Calculated properties

formula & space group & system & method & result \\
\hline
cubic nickel monoaluminide & Pm$\bar{3}$m, no. 221 & Ru-O complex (substitutional Ru and off-center substitutional O on two Ni sites), CsCl-type structure, 108-site supercell, pair separation 3.37 Å, lattice-site separation 4.05 Å, 3 shared host neighbors, O coordinated by 4 Al and 1 Ni & r2SCAN & shortest oxygen-aluminum distance 1.95 Å; off-center displacement of O 1.15 Å \\
interstitial O at the Σ3 (112)[1-10] symmetric tilt grain boundary in L12 Al3Sc & - & 1.22 at/nm² of solute & r2SCAN & shortest oxygen-aluminum distance 1.82 Å; shortest oxygen-scandium distance 2.08 Å; Bader-analysis charge state of the oxygen solute (negative = electrons gained) -1.75 e; expansion normal to the boundary relative to the clean boundary 0.12 Å \\